Simulation summary

At the r2SCAN+SOC level, Zr2Pd2AlSb (space group I-42d, #122) (remark: The undoped crystal's own electrons and holes change the coefficient by 10 μV/K or more up to 10¹⁹ per cm³ at 600 K and up to 10²⁰ at 900 K, and the second set's often at heavier doping and lower temperature too. Those values, of which some even have their sign reversed, hang on the gap, and on giving electrons and holes the same relaxation time. HSE06 gives these bands a gap of 0.79 eV) shows a undoped Seebeck coefficient (a, 600 K) of -228 μV/K, a undoped Seebeck coefficient (a, 900 K) of -195 μV/K, a undoped Seebeck coefficient (c, 600 K) of -508 μV/K and a undoped Seebeck coefficient (c, 900 K) of -366 μV/K.

At the HSE06+SOC level, BeSnAsP (space group Cc) shows a undoped Seebeck coefficient (best conducting, 900 K) of 97 μV/K, a undoped Seebeck coefficient (second, 900 K) of -235 μV/K and a undoped Seebeck coefficient (third, 900 K) of 317 μV/K.

According to HSE06+SOC, Ba2AuAs (space group Fm-3m, #225) has a undoped Seebeck coefficient (600 K) of -250 μV/K and a undoped Seebeck coefficient (900 K) of -163 μV/K.

According to r2SCAN+SOC, PdGeO4 (space group C2/m, #12) has a undoped Seebeck coefficient (best conducting, 900 K) of -510 μV/K, a undoped Seebeck coefficient (second, 900 K) of -730 μV/K and a undoped Seebeck coefficient (third, 900 K) of 1012 μV/K.

According to r2SCAN+SOC, AgO (silver(II) oxide) (space group I4_1/a, #88) (remark: The undoped crystal's own electrons and holes change the coefficient by 10 μV/K or more up to 10¹⁹ per cm³ at 300 K, up to 10²⁰ at 600 K and up to 10²¹ at 900 K, and the second set's often at heavier doping and lower temperature too. Those values, of which some even have their sign reversed, hang on the gap, and on giving electrons and holes the same relaxation time. r2SCAN usually makes a gap too narrow. HSE06 gives these bands a gap of 0.89 eV) has a undoped Seebeck coefficient (300 K) of -134 μV/K, a undoped Seebeck coefficient (600 K) of -51 μV/K and a undoped Seebeck coefficient (900 K) of -15 μV/K.

At the HSE06+SOC level, CaMg2SbAs (space group P3m1, #156) shows a undoped Seebeck coefficient (a, 900 K) of -324 μV/K and a undoped Seebeck coefficient (c, 900 K) of 276 μV/K.

According to r2SCAN+SOC, Cu2HgSnSe3S (space group Cm) (remark: The undoped crystal's own electrons and holes change the coefficient by 10 μV/K or more up to 10¹⁹ per cm³ at 300 K, up to 10²⁰ at 600 K and up to 10²⁰ at 900 K, and the second set's often at heavier doping and lower temperature too. Those values, of which some even have their sign reversed, hang on the gap, and on giving electrons and holes the same relaxation time. r2SCAN can close a real gap. HSE06 gives these bands a gap of 0.40 eV) has a undoped Seebeck coefficient (best conducting, 300 K) of -39 μV/K, a undoped Seebeck coefficient (best conducting, 600 K) of -44 μV/K, a undoped Seebeck coefficient (best conducting, 900 K) of -55 μV/K, a undoped Seebeck coefficient (second, 300 K) of -68 μV/K, a undoped Seebeck coefficient (second, 600 K) of -57 μV/K and a undoped Seebeck coefficient (second, 900 K) of -71 μV/K.

At the r2SCAN+SOC level, HgCdTeSe (space group R3m, #160) (remark: The undoped crystal's own electrons and holes change the coefficient by 10 μV/K or more up to 10¹⁹ per cm³ at 300 K, up to 10¹⁹ at 600 K and up to 10²⁰ at 900 K, and the second set's often at heavier doping and lower temperature too. Those values, of which some even have their sign reversed, hang on the overlap, and on giving electrons and holes the same relaxation time. r2SCAN can close a real gap. HSE06 gives these bands a gap of 0.10 eV) shows a undoped Seebeck coefficient (a, 300 K) of -11 μV/K, a undoped Seebeck coefficient (a, 600 K) of -11 μV/K, a undoped Seebeck coefficient (a, 900 K) of -14 μV/K, a undoped Seebeck coefficient (c, 300 K) of -55 μV/K, a undoped Seebeck coefficient (c, 600 K) of -110 μV/K and a undoped Seebeck coefficient (c, 900 K) of -127 μV/K.